DFT results

r²SCAN gives Sr2RhIr3Si4 (P-4m2) a theoretical bandgap energy of 0.0 eV.
r2SCAN shifted to the HSE06 gap gives Ca5Sn2N6 (C2/m) a theoretical E_onset − Eg of 0.13 eV, a direct absorption edge (α = 10 μm⁻¹) of 3.19 eV, an α_dir(589 nm) of 0.00 per μm and a limiting efficiency of a 0.5-micrometre-thick solar cell based on the direct absorption spectrum of 12.7 %.
r²SCAN predicts that TaFe2B2 (No. 139) has a modulus of elasticity in shear of 154 GPa, a Young's modulus of 380 GPa, a Poisson's ratio (μ) of 0.24, a ρ_calc of 10.5 g/cc, a bulk modulus of elasticity of 242 GPa and an elastic anisotropy index Aᵁ of 1.4.
r²SCAN predicts that SrPdGeN (No. 129) has a lightness (L*) of 63, a CIELAB a* (+ red, − green) of 2, a CIE 1976 b* coordinate of 0.00 and a C*ab of 2.